Calculated properties

Formula & Space group & Functional & Result \\
\hline
BaPb2HgF8 & Pmmm & r2SCAN & calculated least direct gap with spin-orbit coupling 2.98 eV \\
Ba3P2 & Ia-3 & r2SCAN+rVV10 & bulk over shear modulus 3.33; longitudinal sound speed 3.25 km/s; transverse sound speed 1.51 km/s; mean sound speed 1.70 km/s; Debye temperature 145 K; minimum lattice thermal conductivity 0.29 W/(m K) \\
KAg$_5$S$_3$ & P-62c & r2SCAN & electron mass (in the ab plane) 0.20 m_e; electron mass (along c) 0.16 m_e \\
Hg$_{11}$Ga$_4$As$_4$Br$_{16}$ & C2/m & r2SCAN+rVV10 & distance to the next valence band 0.43 eV \\
Ca$_3$Au$_2$As & P-3m1 & r2SCAN & field gradient Vzz (As) 1.54 ×10²¹ V/m²; field gradient's asymmetry (As) 0.00; quadrupole coupling size (As) 11.6 MHz; highest NQR line (As) 5.80 MHz \\
MnCo$_5$Pt$_6$ & P2/m & r2SCAN & site moments (Mn) 3.89 μB \\
Pd$_2$PtTe$_6$ & C2/m & r2SCAN+rVV10 & absorption of a small sphere in water (400 to 700 nm) 17 μm²/μm³; absorption of a small sphere in water (700 to 1350 nm) 5.0 μm²/μm³ \\
YAuS$_2$ & Pnma & r2SCAN & bulk modulus 54 GPa \\
Pr$_2$BC & C2/m & r2SCAN+rVV10 & states at the Fermi level per eV per atom of its element (Pr 5d) 0.81; states at the Fermi level per eV per atom of its element (B 2p) 0.20; states at the Fermi level per eV per atom of its element (C 2p) 0.19 \\
NaLiBeF$_4$ & Pnma & r2SCAN & formation energy -3.3 eV per atom \\
La$_2$CF$_2$ & P-3m1 & r2SCAN & elastic constant (C11) 169 GPa; elastic constant (C12) 76.5 GPa; elastic constant (C13) 64.9 GPa; elastic constant (C33) 159 GPa; elastic constant (C44) 51.5 GPa; elastic constant (C14) 4.7 GPa \\
Hf$_4$CoNi$_3$ & Pmm2 & r2SCAN & resistivity times mean free path along worst axis 18.4 ×10⁻¹⁶ Ω m² \\